Calculated properties

Formula	Space group	Theory	Bulk modulus [GPa]
SrNi2Cd	R-3m	MACE-MPA-0 (machine-learned potential)	54
ZrTaNb	I4mm	HSE	136
Sc2InAlN4	R3m	GGA-PBEsol	213
Ni1 Sn1 Zr2	P2₁/m	MACE-MPA-0 (machine-learned potential)	115
Al2 Mg1 Se4	P-42m	GGA-PBEsol	41
Zr2PtS3Se3	P3m1	rVV10	41
MgHgTe2	C2/m	SG4	24
Hf2 Sn1	I4/mmm	r²SCAN	121
Na1 Rb1 Se1	P4/nmm	PET-OMat-S (machine-learned potential)	18
C6 Si5 V1	P3m1	GGA-PBEsol	216
Al1 Ni1 Zr1	P6₃/mmc	PET-OMat-S (machine-learned potential)	132
Ti3ReNi2	P4/mmm	MACE-MPA-0 (machine-learned potential)	152